## substitutional Cu (Ni site) at the (111) twin boundary of NiSi in the MnP structure, solute concentration per unit boundary area: 0.88 nm⁻²
r²SCAN results
minimum Cu-Si distance: 2.37 Å
minimum Cu-Ni distance: 2.58 Å
dilation normal to the GB plane relative to the clean GB: 0.01 Å